First-principles data

According to r2SCAN+rVV10, Pt₂S₂SeTe (P1) (P1 atomic arrangement with 50% mixed pairs) (remark: doubtful: it includes the strain energy of another functional's geometry) has a formation energy of -0.4 eV/atom.
According to DFT-PBEsol, NaLiTiF₆ (P312) has a formation energy of -3.2 eV/atom.
At the hybrid DFT (HSE06) level, La₃CoInS₇ (P6₃) (FM state) (remark: doubtful: it includes the strain energy of another functional's geometry) shows a formation energy of -1.7 eV/atom.
According to DFT (r2SCAN), Cr₇Al (I4/mmm) (remark: doubtful: the cells may be in different spin or electronic states, so their differences needn't come from the stated change) has a formation energy of 0.2 eV/atom.
According to DFT (r2SCAN), Ti₃VNi₄ (P4/mmm) (remark: doubtful: it includes the strain energy of another functional's geometry) has a formation energy of -0.2 eV/atom.
At the mBEEF level, Hf2Cu2SnSiAs2 (P-4m2) shows a formation energy of -0.4 eV/atom.
According to DFT-PBEsol, BaLa₂Se₃ (P3̄m1) has a formation energy of -2.0 eV/atom.
According to r2SCAN-L, NbAg₈ (I4/mmm) has a formation energy of 0.2 eV/atom.
According to hybrid DFT (HSE06), Sc₂Ru₄GaIn (P4/mmm) (remark: doubtful: it includes the strain energy of another functional's geometry) has a formation energy of -0.5 eV/atom.
According to PET-OMAD-S+D3(BJ) (machine-learned potential), InGa₂Te₃ (C2/m) has a formation energy of -0.2 eV/atom.
At the DFT (LDA) level, ordered Pb₂Se₂.₅S₀.₅ (C2/m) (remark: doubtful: it includes the strain energy of another functional's geometry) shows a formation energy of -0.3 eV/atom.
At the DFT (LDA) level, CuCNO (P6₃mc) shows a formation energy of -0.2 eV/atom.
At the TM level, NaGaAs (C2/m) (remark: doubtful: it includes the strain energy of another functional's geometry) shows a formation energy of -0.4 eV/atom.
According to PET-OMAD-S (machine-learned potential), Hf₂RePt (P4/mmm) has a formation energy of -0.8 eV/atom.
According to BEEF-vdW, TaNb2SiC4 (P3m1) (P3m1 order with 10% unlike pairs) (remark: doubtful: it includes the strain energy of another functional's geometry) has a formation energy of 0.0 eV/atom.
According to RPA@r2SCAN, BSF (Amm2) has a formation energy of -1.6 eV/atom.
According to LAK, PbCrF₄ (C2/m) (remark: doubtful: it includes the strain energy of another functional's geometry) has a formation energy of -2.9 eV/atom.
According to DFT-PBEsol, TaW₃NiSi₇ (Pmm2) has a formation energy of 0.0 eV/atom.
At the DFT (LDA) level, YSc₂Pb₄ (Immm) (remark: doubtful: it includes the strain energy of another functional's geometry) shows a formation energy of -0.3 eV/atom.
According to DFT-PBEsol, Ag9Cu (Pmmm) has a formation energy of 0.0 eV/atom.
According to SevenNet-l3i5 (machine-learned potential), WPd₃Rh₅ (Imm2) has a formation energy of -0.1 eV/atom.
According to hybrid DFT (HSE06), Ag₂TiWO₆ (R3) has a formation energy of -1.9 eV/atom.
According to DFT-PBEsol, HgHfN₂ (P3m1) (remark: doubtful: two programs disagree under PBEsol) has a formation energy of -0.6 eV/atom.
According to DFT (r2SCAN), Ti₂WC₂ (P4/mbm) has a formation energy of -0.5 eV/atom.